DFT results

w-AlN, Ti_Al-Zn_Al, charge -1, spin 1/2, about Cs symmetry, nucleus: Al with 4 N at 1.84 to 1.90 Å, 3.12 Å from the atom with the most spin, mean of 2 alike by r2SCAN on HSE06 geometries (remark: the isotropic part lacks core polarization) → isotropic ²⁷Al hyperfine coupling a 7.05 MHz, axial ²⁷Al hyperfine coupling b (A∥ = a + 2b) 0.88 MHz
alpha-Al2O3, Zr_Al-H_i, charge -1, spin 1/2, about C1 symmetry, nucleus: Al with 6 O at 1.83 to 1.98 Å, 3.66 Å from the atom with the most spin by HSE06 (remark: the isotropic part lacks core polarization) → isotropic ²⁷Al hyperfine coupling a 9.86 MHz, axial ²⁷Al hyperfine coupling b (A∥ = a + 2b) 0.62 MHz